First-principles data

Task: estimate the DFT (PBE) result for Fe6Co in C2/m.
Answer: min. Fe–1NN distance 2.453 Å and d_max from Fe to its first coordination shell 2.481 Å

Q: What does DFT (PBEsol) give for monoclinic AgPd2FeO4 in C2/m?
A: The min. Fe–1NN distance is 1.888 Å and the d_max from Fe to its first coordination shell is 1.891 Å.